Calculated properties

Calculations on Ar diffusion along the Σ11 (113)[1-10] symmetric tilt grain boundary in fcc Rh with r2SCAN (remark: this method missed its lab check) yield a relative stability of substitutional Ar (energy above the lowest-energy Ar state there) of 0.30 eV and a relative energy of the substitutional Ar–vacancy pair on Rh sites, referenced to the most stable Ar state there of 0.00 eV.
Calculations on H interstitial in amorphous In-Sn-Zn-O (In:Sn:Zn = 4:1:1) (150-atom sample no. 5) with r2SCAN (remark: a learned potential made the glass; not checked against measurements) yield an all-O-site mean energy relative to the global minimum found, q = +1 of 0.97 eV and a σ_E over all O sites, q = +1 of 0.50 eV.
With harmonic transition-state theory on rev-vdW-DF2, we obtain for the reaction SiH3Cl* → SiH3* + Cl* on Ni/Si-terminated NiSi(111) precovered with 1.9 Me-amd per nm² (1.54 nm² cell, Me-amd: N,N'-dimethylacetamidinate) (remark: this method missed its lab check on clean surfaces' barriers; the layer rearranges into a higher form than its reference, and a lower one may exist; the saddle has no imaginary mode on a rigid slab; the search may have missed a lower arrangement of the layer; a lower path, on which other bonds change too, may exist; the barrier may be too low, as DFT didn't follow the whole path; getting through the layer probably has a higher barrier) a log10 of the site-normalized backward rate constant in s⁻¹ at unit coverages, 300 °C of -0.4.
Calculations on one NH3 molecule in amorphous SiOₓ with x = 1.5 (modelled as Si44O66) (at one cell's lowest site, centred 2.2 Å from the nearest atom of the undisturbed glass, closest contact N to Si 1.96 Å) with r2SCAN+rVV10 (remark: not checked against measurements; the glass is a bond-switching model) yield an incorporation energy E_inc (free-gas reference, negative means bound) of -0.76 eV and a ΔZPE of dissolution of 0.18 eV.
Calculations on one chlorine atom introduced into the amorphous TaC structure (mean over cells, most stable site half filled in equilibrium with ideal Cl2 gas) with PBEsol on rescaled r2SCAN geometries (remark: not checked against measurements; the glass itself settled at a site, which makes this unsure; a cell of the glass isn't fully settled; a most stable site has a host atom moved to another place, and a lower one may have been missed; a site's energy may be too low, if the glass itself settled; a learned potential made the glass) yield a log10 of the gas pressure in bar at 25 °C of -16.7, a log10 of the gas pressure in bar at 100 °C of -11.5 and a log10 of the gas pressure in bar at 400 °C of -2.4.
With DD-r2SCAN, we obtain for C on Ge's site next to C on Ge's site in diamond-cubic Ge [Fd-3m] (net spin 0 μB at charge 0 and 1 μB at charge -1) (remark: the pair isn't bound at some charges) a generalised configuration coordinate offset ΔQ between the 0 and -1 charge states of 9.03 amu^½ Å and a max. atomic displacement, 0/-1 of 0.98 angstrom.
Calculations on the vapor-phase ligand metathesis of SiHCl3 with In(CH3)3 giving SiHCl2CH3 and In(CH3)2Cl with PBE0-D3(BJ)//ωB97X-D3(BJ) (remark: not checked against measurements) yield an enthalpy change of the reaction at 298 K of -85.9 kJ mol⁻¹.
With B3LYP-D4/C-PCM with no outer waters, we obtain for the aqueous species Mo(C2H6O7P2)(H2O)4⁺ (octahedral, quartet, ligand bound by 2 phosphoryl O, protonated at alcohol O and phosphoryl O ×2; ligand, in any protonation state: 1-hydroxyethane-1,1-diphosphonate) a largest harmonic wavenumber of 3794 cm-1.
Calculations on subsurface interstitial H under the Al-terminated θ-CuAl2(001) surface (1.4 H atoms/nm², most stable site up to 2.15 Å deep) with rev-vdW-DF2 yield a height of the hydrogen atom over the uppermost atoms of the pristine surface of -1.42 angstrom, a closest hydrogen–aluminum contact distance of 1.78 angstrom and an AIM atomic charge q_H of -0.99 e.
With ωB97X-D3(BJ), we obtain for the reactant complex of the gas-phase protolysis Ti(N(CH3)2)4 + CH3CH(CH3)OH → Ti(CH3CH(CH3)O)(N(CH3)2)3 + HN(CH3)2 (singlet) a H–N distance (bond formed in the reaction) of 2.01 angstrom and a Mayer bond order of the new H–N bond made by the reaction of 0.04.
Calculations on BH2 adsorbed on a (10-15) ruthenium surface already carrying 1.8 acetylacetonate groups per square nanometer (1.69 nm² cell, acac: acetylacetonate) with optB88-vdW//rev-vdW-DF2 (remark: the same calculation in rev-vdW-DF2 missed its lab check on clean surfaces; the clean surface's cell may differ in width) yield a weakening of adsorption relative to the clean surface (positive if weaker) of -0.23 eV.
With optB88-vdW//rev-vdW-DF2, we obtain for TiF4* → TiF3* + F* on Ti-precovered, Al-terminated Al3Ti(110) (17.9 Ti/nm²) (1.4 nm² cell) (remark: the same calculation in rev-vdW-DF2 missed its lab check on clean surfaces' barriers; the surface itself rearranges; the program warned about an electronic state) an apparent activation barrier, referenced to the gas-phase reactant of -5.27 eV and a difference in gas-referenced transition-state energy between the covered and clean surfaces (covered − clean) of -3.82 eV.